First-principles data

PrPt intermetallic in No. 62 by revPBE → energy of formation -1.10 eV/atom; vs observed: PrPt (Cmcm): formation enthalpy -206.9 kJ/mol (298 K, high temperature calorimetry)
barium diazide in No. 11 by RPBE → energy of formation -0.04 eV/atom; vs observed: formation enthalpy -22.3 kJ/mol (monoclinic, 298 K)